When the (001) surface plane of orthorhombic TlO4Cl (d_slab = 11.2 Å) is calculated with HSE, the ionization potential is 8.44 eV.